Computed values

r2SCAN-D4//ωB97X-D3(BJ) run on unimolecular decomposition of WCl₅(NH₂)(g) to WCl₄(NH₂)(g) and Cl(g) (remark: not checked against measurements) finished: bond cleavage energy at 0 K = 2.20 eV
CCSD(T)//ωB97X-D3(BJ) run on unimolecular decomposition of GeClBr₂(g) to GeClBr(g) and Br(g) (remark: not checked against measurements) finished: bond cleavage energy at 0 K = 1.37 eV
HSE06-D3(BJ)//r2SCAN+rVV10 run on (0001) face of beta-Si₃N₄ carrying 6.0 OH and 6.0 NH groups per square nanometer, etch step (*N)2(*NH)Si(OH) + HCl(g) → (*N)2(*NH)SiCl + H2O(g) (HCl replacing OH), supercell cross-section 1.50 nm² (remark: one edge is a state of the slab's back; the surface is metastable, as it has a lower form) finished: calculated gap between the highest occupied and lowest unoccupied levels of the thin slab before reaction, including surface states = 5.02 eV, vacuum-aligned HOMO level of the starting slab = -7.26 eV, LUMO level of the slab before the etch step (E_vac = 0) = -2.24 eV, calculated band gap of the thin slab at the transition state, including surface states = 5.02 eV, calculated thin-slab band gap including surface states after the reaction step and removal of any gaseous product = 5.01 eV, highest occupied eigenvalue of the reacted slab, referenced to the vacuum level, with no gas-phase products present = -7.21 eV
HISS run on Si, Nb at an interstitial site, μ_tot(q = +1) = 2 μB, μ_tot(q = 0) = 1 μB (remark: such values missed their lab check) finished: free-to-bound emission linewidth at 0 K (electron capture in charge state +1) = 0.11 eV, 0 K emission peak width (FWHM) for capture of a VBM hole by the 0 charge state = 0.11 eV
ωB97M-V//r2SCAN+rVV10 run on OH-covered a-SiO₂ with 4.1 OH nm⁻², reaction O-H* + SiMe3(NMe2) → O-SiMe3* + HNMe2 (first ligand exchange), periodic surface cell, 1.45 nm² (remark: not checked against measurements; one patch of a glass that a learned potential made) finished: precursor-state adsorption energy before reaction (negative = bound) = -0.95 eV, energy of reaction between isolated reactants and isolated products = -1.00 eV, reaction energy for the lowest-energy site found, between separated reactants and separated products = -1.06 eV, energy change from separated reactants to products still adsorbed on the surface = -1.54 eV, desorption energy of the gaseous product = 0.54 eV
PBEsol run on polar orthorhombic (Pca21) ZrO2 with Sb on 18.8% of the cation sites and compensating vacancies on 4.69% of the O sites, stress-free, one quasi-random Zr26Sb6O61 cell (remark: not checked against measurements) finished: cell parameter a = 5.331 Å, lattice constant b = 5.093 Å, c-axis lattice parameter = 5.128 Å
rev-vdW-DF2//r2SCAN+rVV10 run on bare Mo(110), (diisopropylamino)silane adsorbed on a full inhibitor layer of butanethiol (bound by BuSH → C4H9S* + ½ H2; 5.9 per nm²), less one molecule per cell,, 1.54 nm² cell (remark: not checked against measurements) finished: molecular adsorption energy (negative if bound) = -0.43 eV
PBEsol run on wurtzite GaN with Zn on 16.7% of the cation sites and Si on 16.7% of the cation sites, (0001) film at 0% biaxial strain, one quasi-random Ga32Zn8Si8N48 cell, single domain (remark: the same calculation in r2SCAN+rVV10 missed its lab check) finished: effective d33 of a film clamped by its substrate, along the film normal = 1.93 pm/V